* acetylacetonate (acac) adlayer on Al/Sc-terminated Al₃Sc(111), 2.03 nm² cell, acac: acetylacetonate: RPBE//rev-vdW-DF2 (remark: not checked against measurements) adlayer formation energy per adsorbate at 0.5 nm⁻², from CH₄(g), H₂O(g) and H₂(g) 4.99 eV, adlayer formation energy per adsorbate at 1.0 nm⁻², from CH₄(g), H₂O(g) and H₂(g) 5.36 eV, adlayer formation energy per adsorbate at 1.5 nm⁻², from CH₄(g), H₂O(g) and H₂(g) 5.41 eV, adlayer formation energy per adsorbate at 2.0 nm⁻², from CH₄(g), H₂O(g) and H₂(g) 5.34 eV, adlayer formation energy per adsorbate at 2.5 nm⁻², from CH₄(g), H₂O(g) and H₂(g) 5.57 eV, adlayer formation energy per adsorbate at 3.0 nm⁻², from CH₄(g), H₂O(g) and H₂(g) 5.59 eV
* hydroxylated wurtzite ZnO(0001), with 5.6 bridging OH per nm², surface O atom (bonded to Zn, and to Mo of the adsorbate; 0.6 Å above the adsorbate-free surface's top heavy atom) beside the adsorbed product of the step O-H* + MoO2Cl2 → O-MoO2Cl* + HCl, coverage 0.92 per nm²: PBEsol ΔSCF on r2SCAN+rVV10 geometries (remark: its lab check passed, but had no case like this; the slab has an unscreened polarization field; the slab's own field lowers the top's lines by roughly 0.2 eV against the substrate's; the product may have lower forms) O 1s binding energy (referenced to the vacuum level of the adsorbate-free surface, calibrated to one measured line) 533.74 eV, O 1s binding energy shift relative to the substrate peak 0.22 eV
* OH-terminated amorphous Al₂O₃ (7.2 OH nm⁻²), reaction [C6H6N]* + GaMe3 → Me* + [C6H6N]GaMe2 (GaMe3 = trimethylgallium) at a full inhibitor layer of aniline (bound by aniline + OH* → C6H6N* + H2O; 4.5 per nm²), less one molecule per cell,, 1.11 nm² cell, gas at 10 Pa: transition-state theory on HSE06-D3(BJ)//r2SCAN+rVV10 (remark: not checked against measurements; an unconfirmed saddle; one patch of a glass that a learned potential made; the slab has a lower form; with estimated vibrations) log10 of the rate constant from the adsorbed state in s⁻¹ at 250 °C -3.6
* an isolated pair of neutral N and As atoms, lowest electronic state found, classical scattering by the repulsive part of the potential, by centre-of-mass energy: scalar-relativistic MP2 (remark: not checked against measurements; less sure, as one determinant describes the pair poorly) diffusion cross section at 1000 eV 0.629 Å², diffusion cross section at 3000 eV 0.275 Å²
* monoclinic hafnia, F replacing O, threefold O site, charge -1, no free-carrier scattering, 1e20 defects/cm³, averaged over directions: HSE06 (partly with r2SCAN force constants) + T-matrix and Boltzmann transport (remark: the same calculation in r2SCAN missed its lab check on dopants that give free carriers; the defect's scattering is probably a little low; the change in the bonds probably reaches beyond the atoms calculated; the host's anharmonic force constants fit less well than usual) 200 K lattice thermal conductivity 17.6 W/m·K, 400 K lattice thermal conductivity 8.71 W/m·K, 600 K lattice thermal conductivity 6.00 W/m·K
* reaction 5 IrSi(s) + Ir(acac)3(g) → 2 Ir3Si(s) + 3 SiO2(s) + 39/4 C(s) + 21/4 CH4(g), acac: acetylacetonate: r2SCAN+rVV10//rev-vdW-DF2 (remark: this method missed its lab check, putting depositions too far uphill) E_elec(products) − E_elec(reactants) -16.54 eV, Gibbs free energy of reaction at 200 °C and 1 bar partial pressure of each gas -18.67 eV, Gibbs free energy of reaction at 300 °C and 1 bar partial pressure of each gas -19.04 eV, Gibbs free energy of reaction at 400 °C and 1 bar partial pressure of each gas -19.38 eV
* InP (indium phosphide), complex of a vacant In site and N replacing P, in its lowest form at each charge: DD-r2SCAN E(2-/3-) - E_VBM 0.92 eV, pressure dependence of the (-2/-3) level above E_V, d(E_T − E_V)/dP -22 meV/GPa, pressure coefficient of the depth of the (-2/-3) charge transition level below the conduction band edge 110 meV/GPa
* anatase TiO₂:Ga,Ta (1 Ga and 1 Ta at Ti sites, 8-formula-unit cell), lowest arrangement found, stress-free, space group P-42m, the ideal anatase cell's axes a ≤ b: DFT (PBEsol) (remark: the same calculation in PBEsol on the r2SCAN+rVV10 structure missed its lab check) electronic contribution to the permittivity along a 6.25, clamped-ion permittivity along the b axis 6.25, ε_∞ (E ∥ c) 5.76
* (001)-oriented monoclinic HfO₂ on amorphous SiO₂, O vacancy (charge +2; 0.2 Å into the monoclinic HfO2 from the interface; nearest its centre are O at 1.3 Å, Si at 1.5 Å and O at 1.7 Å) in a stack: PBEsol on HSE06 geometries (remark: atoms' shifts narrowly missed their lab check; one small model of the interface; includes a wider rearrangement of the stack; atoms move off their sites; the defect has rebonded away from its first site; not converged with the cell's size) defect-induced O 1s core-level binding-energy shift without final-state effects, for an individual atom 2.8 Å from the defect centre 0.81 eV, defect-induced O 1s core-level binding-energy shift without final-state effects, for an individual atom 2.9 Å from the defect centre 0.69 eV, defect-induced O 1s core-level binding-energy shift without final-state effects, for an individual atom 3.0 Å from the defect centre 0.71 eV, defect-induced ΔE_B(O 1s) (initial state, one atom 3.1 Å from the defect center, lower of 2 distinct values there) 0.38 eV, initial-state ΔBE(O 1s) due to the defect (single atom, higher ΔBE of 2 site types 3.1 Å from defect center) 0.60 eV, defect-induced O 1s core-level binding-energy shift without final-state effects, for an individual atom 3.2 Å from the defect centre 0.27 eV
* electron-attachment-induced CF₃ loss from gas-phase Te(CF₃)Cl giving TeCl⁻: r2SCAN-D4//ωB97X-D3(BJ) (remark: not checked against measurements) thermochemical threshold at 0 K -0.31 eV
* amorphous In-Ga oxide (In:Ga = 3:1), In atom (bonded to 6 O; 3.85 Å from the defect) at interstitial H (charge -1; as a hydroxyl; nearest metals In at 2.6 Å, In at 2.6 Å, In at 3.2 Å, Ga at 3.2 Å and In at 3.3 Å): HSE06 on r2SCAN geometries (remark: such values missed their lab check, which had only other elements; a learned potential made the glass; it may ionize in a larger cell; metals trap two of the electrons, and in HSE06 such forms are almost never as stable as charge +1) quadrupole coupling constant C_Q of ¹¹⁵In -122 MHz
* gaseous PBr, name: phosphorus monobromide: PBE0-D3(BJ)//ωB97X-D3(BJ) (remark: not checked against measurements) ionisation energy (vertical) 9.18 eV, adiabatic ionization energy 9.06 eV, vertical electron affinity EA_v 1.08 eV, EA_ad 1.21 eV, anion VDE 1.32 eV
* OH-terminated amorphous SiO₂ (4.1 OH nm⁻²), reaction [C2H3O2]* + Mo(cht)(CO)3 → [C2H3O2]Mo(cht)(CO)2* + CO (Mo(cht)(CO)3 = tricarbonyl(cycloheptatriene)molybdenum) at a full inhibitor layer of acetic acid (bound by AcOH + OH* → C2H3O2* + H2O; 3.4 per nm²), 1.45 nm² cell, gas at 10 Pa: transition-state theory on HSE06-D3(BJ)//r2SCAN+rVV10 (remark: not checked against measurements; an unconfirmed saddle; one patch of a glass that a learned potential made; the slab has a lower form; with estimated vibrations) log10 of the net rate per site in s⁻¹ at 150 °C, for this reaction in the absence of competing ones -11.8, log10 of the net rate per site in s⁻¹ at 250 °C, for this reaction in the absence of competing ones -9.7, log10 of the net rate per site in s⁻¹ at 350 °C, for this reaction in the absence of competing ones -8.3
* the reaction RhH(PF3)2* → RhH(PF3)* + PF3* on Al/Rh-terminated RhAl(110): optB88-vdW//rev-vdW-DF2 (remark: the same calculation in rev-vdW-DF2 missed its lab check; no saddle, as the path falls straight to the products) ΔE_max of the proposed path vs. adsorbed reactant 0.66 eV
* wurtzite GaN (P63mc), B on Ga's site, in its lowest form at each charge: HSE06 hybrid DFT (remark: a charge isn't stable at this strain; not checked against measurements) ε(+1/0) − E_VBM at ΔV/V = -1.5% (hydrostatic) -0.104 eV, thermodynamic transition level ε(+1/0) relative to the valence band maximum under -2% biaxial strain in the (001) plane -0.087 eV, thermodynamic transition level ε(+1/0) relative to the valence band maximum under +2% biaxial strain in the (001) plane -0.034 eV, defect level E(+1/0) − E_v, uniaxially stressed along [100] to -1% strain -0.028 eV
* the gas-phase oxygen transfer Ru(dmbd)(CO)2 + N2O → RuO(dmbd)(CO)2 + N2, dmbd: 2,3-dimethylbutadiene: transition-state theory with Eckart tunneling on r2SCAN-D4//ωB97X-D3(BJ) (remark: the same calculation in ωB97M-V missed its lab check on rates; spin-contaminated; part of the path wasn't followed, so the barrier may be higher) decadic logarithm of the reaction rate constant in cm³ per molecule per second at 100 °C in the high-pressure limit -23.5, decadic logarithm of the reaction rate constant in cm³ per molecule per second at 200 °C in the high-pressure limit -21.4, decadic logarithm of the reaction rate constant in cm³ per molecule per second at 300 °C in the high-pressure limit -20.1, decadic logarithm of the reaction rate constant in cm³ per molecule per second at 400 °C in the high-pressure limit -19.1
* intact Ga–O bond near the amorphous Al₂O₃/amorphous InGa₃Zn₂O₈ interface, 0.9 Å into the amorphous InGa3Zn2O8 from interface 2, total charge 0, reaction: Ga-O + H2 → Ga-H + H-O: r2SCAN + harmonic transition-state theory (remark: one path at one site in one model; only H's modes are counted; no tunnelling; not checked against measurements) forward H/D kinetic isotope effect at 125 °C 1.7, forward H/D kinetic isotope effect at 400 °C 1.8, reverse H/D kinetic isotope effect at 125 °C 2.7, reverse H/D kinetic isotope effect at 400 °C 2.0
* pair of neutral Ga and Hg atoms in vacuum, lowest electronic state found, classical scattering by the repulsive part of the potential, by centre-of-mass energy: scalar-relativistic PBE0 (remark: not checked against measurements) diffusion cross section at 100 eV 4.82 Å², diffusion cross section at 300 eV 3.12 Å², diffusion cross section at 1000 eV 1.75 Å², diffusion cross section at 3000 eV 0.972 Å²
* amorphous In-Ga-Zn oxide (In:Ga:Zn = 3:1:2), O atom (neighbours Zn at 1.96 Å (which has 4 O), Zn at 1.97 Å (4 O), Zn at 1.98 Å (4 O), Zn at 2.01 Å (4 O)), defect-free, quenched sample 3, rearranged to a lower form, 1 eV broadening, energy scale calibrated to ZnO's measured peak: r2SCAN with a full core hole (remark: such values missed their lab check; a learned potential made the glass) photon energy at which the O K-edge absorption cross section first reaches 0.25 Mb 532.42 eV, O K-edge XAS centroid (528–548 eV) 538.39 eV, oxygen K-edge absorption peak energy (1st of 2 peaks) 536.4 eV, hν at the 2nd of 2 O K-edge absorption maxima 541.3 eV
* gas-phase reaction ZrH4 + H2S → ZrH3(SH) + H2: r2SCAN-D4//PBE0-D3(BJ) (remark: not checked against measurements) enthalpy of reaction at 298 K -153.8 kJ mol⁻¹
* Ge(100)-(2×1):H,OH (one of each per dimer, OH at the same end of every dimer in a row), gain peak (mostly the antisymmetric N-C stretch of CH3 bonded to N) in the infrared difference spectrum (after less before, reacting groups only, field normal to the surface, 20 cm-1 line width) of the step O-H* + Hf(NMe2)4 → O-Hf(NMe2)3* + HNMe2, 1.3 nm² cell: r2SCAN+rVV10 (remark: the product may have lower forms) harm. freq. 1176 cm-1
* pair of neutral Na and Te atoms in vacuum, lowest electronic state found, head-on collision, by centre-of-mass energy: scalar-relativistic MP2 (remark: not checked against measurements) distance of closest approach at 1 eV 2.005 Å, distance of closest approach at 3 eV 1.852 Å, distance of closest approach at 10 eV 1.577 Å, distance of closest approach at 30 eV 1.282 Å, distance of closest approach at 100 eV 0.996 Å, distance of closest approach at 300 eV 0.761 Å
* a-InGaZnO₄ cooled at a rate of 270 × 10¹² K/s, O atom (bonded to 1 In, 1 Ga and 2 Zn; to 2 In and 2 Zn without the defect; 3.78 Å from the defect) at an O vacancy holding one H (charge -1; as H on metal; the missing O was bonded to 1 In, 1 Ga and 2 Zn; nearest metals Zn at 1.7 Å, Zn at 1.8 Å, Ga at 1.8 Å, In at 2.6 Å and Zn at 3.3 Å): r2SCAN meta-GGA (remark: such values missed their lab check; a learned potential made the glass; it may ionize in a larger cell; metals trap two of the electrons, and in HSE06 such forms are almost never as stable as charge +1) electric quadrupole coupling constant C_Q of the O-17 nucleus 2.39 MHz, EFG asymmetry parameter η 0.28
* CH₃O(ads) on Mo(111), 1.2 nm² cell: rev-vdW-DF2 (remark: the surface itself rearranges) adlayer formation energy per adsorbate at 11.6 nm⁻², from CH₄(g), H₂O(g) and H₂(g) 0.28 eV, adlayer formation energy per adsorbate at 13.3 nm⁻², from CH₄(g), H₂O(g) and H₂(g) 0.60 eV
* amorphous Ga-Zn-O with Ga:Zn = 1:5, Zn atom (neighbours O at 1.89, 1.95 and 2.01 Å; H at 1.64 Å; nearest metal Zn at 3.06 Å; 1.64 Å from the defect) at interstitial H (charge -1; as H on metal; nearest metals Zn at 1.6 Å, Zn at 1.8 Å, Zn at 1.9 Å, Zn at 3.3 Å and Zn at 3.4 Å): r2SCAN meta-GGA (remark: such values missed their lab check; a learned potential made the glass; usually not the lowest form at this charge) ⁶⁷Zn NMR quadrupolar coupling parameter C_Q 15.7 MHz, EFG asymmetry parameter η 0.83
* gaseous Mo(PF3)4⁺, cation of: tetrakis(trifluorophosphine)molybdenum: ωB97M-V//ωB97X-D3(BJ) ground-state multiplicity 2
* gas-phase reaction Co(MeCp)(cod) + NH3 → Co(NH2)(cod) + MeCpH, cod: 1,5-cyclooctadiene: ωB97M-V//PBE0-D3(BJ) (remark: not checked against measurements; the products need a change of spin; the barrier from the reactants' complex may be much higher) enthalpy of activation, ΔH‡, at T = 298 K for a single step, with separated reactants as the zero of enthalpy 209.3 kJ mol⁻¹, Gibbs free energy of activation at 298 K and 1 bar (one step, relative to separated reactants) 250 kJ mol⁻¹, Gibbs free energy of activation at 500 K and 1 bar (one step, relative to separated reactants) 279 kJ mol⁻¹, Gibbs free energy of activation at 700 K and 1 bar (one step, relative to separated reactants) 308 kJ mol⁻¹
* NaCl-type yttrium monosulfide, (110) top surface, current in that plane and perpendicular to [1-10], single crystal with fully diffuse surfaces: r2SCAN + a Boltzmann size-effect model (remark: not checked against measurements; its bulk resistivity comes from a calculation that missed its lab check) thin-film resistivity at 295 K and 5 nm thickness 31.3 μΩ cm, thin-film resistivity at 295 K and 10 nm thickness 27.3 μΩ cm, thin-film resistivity at 295 K and 20 nm thickness 25.4 μΩ cm
* SiOCN glass (H atomic fraction 11%, model stoichiometry Si₄₀O₄₀N₁₈C₁₀H₁₄), reaction Si-N + NH3 → Si-NH2 + H-N of one molecule with one Si-N bond, at one 1.8 Å bond picked for a low transition state, with the attacked Si bonded to 1 O, 2 N and 1 C, and the leaving N to 3 Si at angles of 111° and 131° to the bond: transition-state theory on r2SCAN+rVV10 (remark: not checked against measurements; the glass is a bond-switching model; other bonds change too; may be several orders of magnitude too high; rough, as the saddle's unstable mode wasn't resolved; no tunnelling or back reaction) log10(r/s⁻¹) for the per-bond rate r at 25 °C and an equilibrium gas pressure of 1 bar -3.2
* CsCl-type RhAl(110) / about 10 Å of melt-quenched TiN / CsCl-type RhAl(110) junction, the lowest in energy of 3 small samples, listed from the bottom up, close-packed rows parallel: RPBE (remark: the same calculation in r2SCAN missed its lab check; a learned potential made the glass) W_sep,rigid at the weakest cut 2.09 J m-2, work of separation with relaxation, at the weakest rigid cut 1.67 J m-2, rigid work of separation (between the lower RhAl and the TiN) 2.09 J/m², rigid work of separation (between the TiN and the upper RhAl) 2.67 J/m²
* CuAu-I ordered InGaAs₂ (P4̄m2, #115), C interstitial, an ordered alloy, in the lowest form on its migration path: r2SCAN meta-GGA (remark: a rival form or path lies close; not checked against measurements) trace of the relaxation volume tensor for q = +2, E_F at the VBM 19.4 Å3, relaxation volume for q = +2, E_F at the CBM 50.2 Å3
* sinoite (disilicon dinitride oxide), C replacing N, in its lowest form at each charge: HSE06 hybrid DFT (remark: the supercell may bias an open shell's anisotropy; not checked against measurements) ε(+1/0) − E_VBM at ΔV/V = -1.5% (hydrostatic) 0.143 eV, ε(+1/0) − E_VBM at ΔV/V = +1.5% (hydrostatic) 0.078 eV, thermodynamic transition level ε(+1/0) relative to the valence band maximum under -2% biaxial strain in the (001) plane 0.256 eV, thermodynamic transition level ε(+1/0) relative to the valence band maximum under +2% biaxial strain in the (001) plane 0.034 eV, defect level E(+1/0) − E_v, uniaxially stressed along [100] to -1% strain 0.131 eV, defect level E(+1/0) − E_v, uniaxially stressed along [100] to +1% strain 0.090 eV